Calculated properties

## CsTmS2 (space group R-3m), hole trapped by its own lattice distortion
r2SCAN+rVV10 results
level above valence band: 0.40 eV
distortion energy: 0.40 eV